| crystal | case | theory | remark | E<sub>seg</sub> vs. substitutional solute in bulk W (E<sub>seg</sub> < 0: segregation favored) [eV] |
|---|---|---|---|---|
| Si at the Σ17 (530)[001] STGB in bcc W | W substitutional site, 0.6 Å off the boundary plane, 1 solute/0.88 nm² | DFT-r2SCAN | this method missed its lab check | -1.24 |